We ran DFT-PBE on O4SiTi (space group Cmmm) ((001) biaxial strain, ε = +0.5%) and found that its electron band mass is 0.82 mₑ.
We ran DFT-PBEsol on Ge2Si (space group Imm2) (remark: doubtful) and found that its electron band mass is 0.26 mₑ.
When InGa2AlO6 (space group Cm) is calculated with DFT-PBEsol, the electron band mass is 0.24 mₑ.
We ran PBE+D3(BJ) on CuH2KO2 (space group C2) (at a pressure of 5 GPa) and found that its electron band mass is 0.77 mₑ.
We ran TPSS on Al3As2P (space group Imm2) (cell parameters taken from Ga3PAs2) (remark: doubtful) and found that its electron band mass is 0.31 mₑ.
When Ga2TeSe (space group P3m1) is calculated with r2SCAN+D3(BJ), the electron band mass is 0.11 mₑ.
When F3In (space group Pm-3m) ((001) biaxial strain, ε = -2.4%) is calculated with DFT (LDA), the electron band mass is 0.41 mₑ.
When SSe2Zn3 (space group Cmc2_1) is calculated with GLLB-SC, the electron band mass is 0.14 mₑ.
We ran PBE+D3 on Cd6Te5Se (space group P31m) and found that its electron band mass is 0.05 mₑ.
We ran DFT (r2SCAN) on PbGe4Se3Te2 (space group R3m) (+1.2% biaxial strain in the (0001) plane) and found that its electron band mass is 0.24 mₑ.
We ran DFT-PBEsol on AlGa2O6Sc (space group R3) ([0001] axis strained by +2.4%, remaining dimensions unchanged) and found that its electron band mass is 0.36 mₑ.
When Sr2GaNbN4 (space group P4mm) is calculated with DFT-PBEsol (remark: doubtful), the electron band mass is 0.32 mₑ.